Calculated properties

Crystal & Case & Functional & Remark & Thermodynamically stable charge state for all Fermi levels in the gap of amorphous InGaZnO4 [e] \\
\hline
Sn_Ga near the a-HfO2/a-InGaZnO4 interface & 2.4 Å into the amorphous InGaZnO4 from interface 2 & TASK & one site in one model; shallow levels aren't counted & 1 \\